Compound & Symmetry & Case & Method & Remark & Result \\
\hline
Li7TaO6 & R3 & - & r2SCAN+D3(BJ)-ATM & - & average ε∞ 3.236; n∞ (orientational average) 1.799; birefringence n∥ − n⊥ relative to the optic axis 0.039 \\
MnRh2Al3 & P4/mmm & ε_biax = +0.75% in the (001) plane & optB88-vdW & - & total magnetic moment per atom 0.35 μB per atom \\
Rb2Na2ThO4 & C2/m & - & r2SCAN+D4 & - & volume per atom 19.4 Å^3/atom \\
rubidium hydrogen sulfide (RbHS) & P21/m & ε_biax = -1.5% in the (010) plane & r2SCAN+D3(BJ)-ATM & without LO-TO splitting & top zone-centre optical mode 2662 cm⁻¹ \\
Ti4Zn & I4/mmm & ε_biax = +2.4% in the (100) plane & HSE06 & - & lowest optical phonon frequency at Γ (imaginary shown as negative) 141.9 cm⁻¹ \\
ZrCu4ZnAl2 & P4/mmm & - & HSE06 & - & density of states within about 0.2 eV of the Fermi energy 0.257 states/eV per atom \\
Sr4ZnS5 & I4/mmm & - & r2SCAN & without LO-TO splitting & top zone-centre optical mode 376 cm⁻¹ \\
ZrVAl2 & P4/mmm & same cell size and shape as TiVAl2 & r2SCAN & doubtful & electron-phonon resistivity at 300 K 16.4 micro-ohm cm \\